DFT results

| Compound | Symmetry | System | Method | Density of states within about 0.2 eV of the Fermi level [states/eV per atom] |
|---|---|---|---|---|
| monoclinic TiSn2Se6 | #12 | two-dimensional (2D) nanosheet, layer count 2 | LDA | 0.274 |